Calculated properties

## Sn-substituted perovskite SrTiO3 (7 Sn on Ti sites per 8 formula units), one quasi-random realization, no residual stress
r²SCAN+rVV10 results
remark: not checked against measurements
energy relative to 0.125 perovskite SrTiO3 + 0.875 perovskite SrSnO3: 17.9 meV per formula unit